According to CCSD(T)//ωB97X-D3(BJ), gaseous IO2 (name: iodine dioxide) (remark: not checked against measurements) has an IE_v of 10.03 eV, an adiabatic ionization potential of 10.02 eV, an electron affinity at the fixed neutral geometry of 2.32 eV, an EA_adiab of 2.55 eV and a vertical electron detachment energy of the anion of 2.56 eV.

At the HSE06-D3(BJ)//r2SCAN+rVV10 level, the etch step (*O)2Si(OH)2 + HF(g) + HF(g) → (*O)2SiF(OH) + HF(g) + H2O(g) (HF replacing OH, with a second HF as the proton's relay) on SiO$_{2}$(0001) (α-quartz) with a surface hydroxyl density of 9.7 nm⁻² in the form of geminal silanols (1.44 nm^2 surface supercell) (remark: r2SCAN+rVV10 missed its lab check on barriers) shows an activation energy from the adsorbed state of 0.77 eV, a transition state energy with respect to the separated reactants of -0.12 eV, a reverse barrier from the adsorbed products of 1.09 eV and an overall activation energy with desorption included, taken as the largest climb from any state to a later one of 1.14 eV.

According to r2SCAN+rVV10, a Ni-for-Ge substitution in α-GeSe has a no. of unpaired e⁻ (charge 0) of 2, a no. of unpaired e⁻ (charge -1) of 1, a no. of unpaired e⁻ (charge -2) of 0.0, a Ni local moment for q = 0 (PAW sphere) of 1.29 Bohr magnetons and a Ni local moment for q = -1 (PAW sphere) of 0.79 Bohr magnetons.

According to scalar-relativistic r2SCAN, the isolated neutral Be–Rb diatomic system (Be → Rb (at rest), vs. E$_{lab}$, classical scattering on the repulsive part of V(r), lowest state found) (remark: not checked against measurements) has a nuclear stopping cross-section ε$_{n}$ at an incident energy of 111 eV of 46.5 eV Å², a nuclear stopping cross-section ε$_{n}$ at an incident energy of 332 eV of 68.9 eV Å², a nuclear stopping cross-section ε$_{n}$ at an incident energy of 1105 eV of 96.6 eV Å² and a nuclear stopping cross-section ε$_{n}$ at an incident energy of 3316 eV of 110 eV Å².

According to PBE0-D3(BJ)//ωB97X-D3(BJ), the gas-phase ion-pair dissociation e⁻ + ZrClBr → ZrBr⁺ + Cl⁻ + e⁻ (remark: not checked against measurements) has a 0 K thermochemical threshold energy of 8.31 eV.

At the HSE06 level, amorphous Sn-Zn oxide (Sn:Zn = 1:1) (remark: a learned potential made the glass; not checked against measurements) shows a mean m$_{e}$* of 0.248 m_0.

According to BEEF-vdW on rescaled rev-vdW-DF2 geometries, one I atom filling a single Ti vacancy 4.0 Å beneath the Al-terminated (110) facet of Al$_{3}$Ti (structural relaxation displaces iodine from the site) (remark: the same calculation in rev-vdW-DF2 missed its lab check on pure metals; a host atom moved far off its site) has a substitution energy ΔE$_{sub}$ (I source: HI gas minus 0.5 H$_{2}$, Ti sink: solid Ti) of 3.77 eV.

At the HSE06 (relaxed in HSE06) level, oxygen vacancy (V_O) in amorphous indium gallium zinc oxide with In:Ga:Zn = 3:1:2 (168-atom model no. 7) (remark: a learned potential made the glass; not checked against measurements; the RPA puts such levels lower in energy) shows a (+2/0) charge transition level below the conduction band minimum, between the most stable site of each charge state of -0.63 eV.

According to r²SCAN, a Pd-for-Hf substitution in baddeleyite-type HfO$_{2}$ (charge -2, atom: Hf with 7 O at 1.95 to 2.28 Å, 4.0 Å from the defect) has a QTAIM atomic charge of Hf in the ground state of 2.62 e and a defect-induced change in the Bader charge on hafnium of -0.03 e.

According to r2SCAN+rVV10//rev-vdW-DF2, the surface step CH$_{2}$C(O)CHC(CH$_{2}$)O* + O* → CH$_{2}$C(O)CHC(CH)O* + OH* on the (111) face of molybdenum (remark: the same calculation in rev-vdW-DF2 missed its lab check) has a transition-state energy relative to the separately adsorbed reactants of 1.48 eV.

At the PBEsol level, a superlattice built from repeated rutile TiO$_{2}$/SnO$_{2}$ (001) bilayers (3 and 3 cation planes in turn, stress-free, space group Amm2, the ideal rutile cell's axes a ≤ b, single domain at 0 K and fixed strain) (remark: the same calculation in r2SCAN+rVV10 missed its lab check; the cell is polar, so this may be a frozen ferroelectric's response; undoped rutile TiO2 comes out much too soft) shows a minimum principal static relative permittivity of 25.7, a median eigenvalue of the static permittivity tensor ε$_{s}$ of 42.9 and a static dielectric constant ε$_{s}$ (largest principal component) of 121.

At the r²SCAN level, CSi [F-43m] ([111] tensile deformation with full transverse and shear relaxation) shows an E$_{strain}$ at tensile strain ε = 1% of 1.8 meV atom⁻¹, an E$_{strain}$ at tensile strain ε = 2.5% of 11.0 meV atom⁻¹, an E$_{strain}$ at tensile strain ε = 5% of 42.1 meV atom⁻¹, an E$_{strain}$ at tensile strain ε = 7.5% of 90.4 meV atom⁻¹, an E$_{strain}$ at tensile strain ε = 10% of 152.2 meV atom⁻¹ and an E$_{strain}$ at tensile strain ε = 12.5% of 223.6 meV atom⁻¹.

At the RPBE on rescaled rev-vdW-DF2 geometries level, F_Ta defect at a depth of 0.9 Å in N-terminated ε-TaN(10-11) (structural relaxation displaces fluorine from the site) (remark: the same calculation in rev-vdW-DF2 missed its lab check on pure metals; metastable, as the impurity lies over 1 eV lower away from the site) shows a substitution energy ΔE$_{sub}$ (F source: HF gas minus 0.5 H$_{2}$, Ta sink: solid Ta) of 1.47 eV and a segregation energy relative to the equivalent site 3.3 Å below the surface (negative if this site is favored) of -2.90 eV.

According to PBE0-D3(BJ)//ωB97X-D3(BJ), the gas-phase dissociative ionization e⁻ + ZnEtBr → ZnEt + Br⁺ + 2 e⁻ (remark: not checked against measurements) has a 0 K thermochemical threshold energy of 15.79 eV.

According to r²SCAN, a Ca-for-In substitution in zinc-blende AsIn [F-43m] (q = -1) (remark: the host's gap nearly or wholly closes in this functional) has a Ca self-force constant (same in all directions) of 6.5 eV/Å².

At the ωB97M-V//ωB97X-D3(BJ) level, the gas-phase dissociative electron attachment e⁻ + NiCl2(cod) → NiCl(cod) + Cl⁻ (cod: 1,5-cyclooctadiene) (remark: not checked against measurements) shows a 0 K thermochemical threshold energy of -0.83 eV.

According to LAK + Boltzmann transport with a constant mean free path, YPt2Si2 [P4/nmm] (r2SCAN structure) (remark: the same calculation in r2SCAN missed its lab check) has a Hall carrier concentration n$_{H}$ at 295 K (from the magnitude of the mean R$_{H}$) of 6.19 ×10²² cm⁻³ and a Hall-effect mobility at 295 K per nm of carrier mean free path of 0.828 cm²/(V s).

According to scalar-relativistic Hartree-Fock, a system of two uncharged Cl atoms in free space (collision: head-on, energy: CM frame, electronic state: lowest found) (remark: not checked against measurements) has a minimum internuclear distance at a collision energy of 1000 eV of 0.4408 Å and a minimum internuclear distance at a collision energy of 3000 eV of 0.2786 Å.

According to transition-state theory on optB88-vdW//r2SCAN+rVV10 (no better than guessing on published processes), the initial uptake of (2,4-dimethylpentadienyl)(ethylcyclopentadienyl)ruthenium after the inhibitor acetic acid (100 Pa; a layer with a one-molecule gap in each cell wherever it stays) on bare TiN(100) substrate compared with an amorphous Si$_{3}$N$_{4}$ substrate exposing 4.3 NH$_{2}$ and 4.3 NH sites per nm² (P$_{prec}$ = 10 Pa) (remark: r2SCAN+rVV10 missed its lab check on sticking probabilities; first steps on ideal surfaces, not a film's selectivity; one patch of a glass that a learned potential made; the slab has a lower form; this approach missed its lab check on selectivity; uptake on Si3N4 is rough; uptake on TiN(100) is rough) has a decimal log of the ratio of uptake rates on TiN(100) and on Si$_{3}$N$_{4}$ at 250 °C of -0.3 and a decimal log of the ratio of uptake rates on TiN(100) and on Si$_{3}$N$_{4}$ at 350 °C of -0.2.

According to a collision-limit estimate on ωB97M(2)//PBE0-D3(BJ), the gas-phase reaction As(vinyl)Cl2 → AsCl2 + vinyl (remark: not checked against measurements) has a log10 of an upper bound on the high-pressure rate constant in s⁻¹ at 200 °C of -14.1, a log10 of an upper bound on the high-pressure rate constant in s⁻¹ at 300 °C of -8.4 and a log10 of an upper bound on the high-pressure rate constant in s⁻¹ at 400 °C of -4.3.

At the ωB97M-V with measured sublimation enthalpies and rev-vdW-DF2's formation energy of the solid level, the reaction Co(CH2CHCH2)(CO)3(g) + 2 SiH3CH3(g) → CoSi2(s) + 3/2 C2H4(g) + C2H2(g) + 3 CO(g) + 9/2 H2(g) (remark: this method missed its lab check) shows a ΔH$_{r}$ at 298 K of 2.24 eV.

At the r2SCAN+rVV10//rev-vdW-DF2 level, the reaction Ti(CH3CH(CH3)O)2* + H* → Ti(CH3CH(CH3)O)* + CH3CH(CH3)OH* on Al-terminated γ-TiAl(110) (remark: this method puts whole depositions too far uphill; the energy of spin polarization is rev-vdW-DF2's; the slab's lower magnetic state isn't used) shows a Δ$_{r}$E for separately adsorbed species of 2.15 eV.

At the HSE06 level, a substitutional nitrogen impurity (N_O) in amorphous InGaZnO$_{4}$ (site: O, original bonds: O–In 2.05 Å, O–In 2.06 Å, O–In 2.12 Å) (remark: a learned potential made the glass; not checked against measurements, and a related check on crystals missed; one site in one model; includes a lasting rearrangement of the glass) shows a (+1/−1) thermodynamic transition level above the valence band edge of 1.51 eV.

According to r²SCAN, the vacancy–Mg complex (V$_{Ga}$–Mg$_{Ga}$) in β-Ga$_{2}$O$_{3}$ [C2/m] (lowest-energy state along the hop path) (remark: the pair may not be bound; a rival form or path lies close; an unsure charge correction; not checked against measurements) has a relaxation volume for q = -4, E$_{F}$ at the VBM of 7.9 Å^3 and a relaxation volume for q = -4, E$_{F}$ at the CBM of -20.9 Å^3.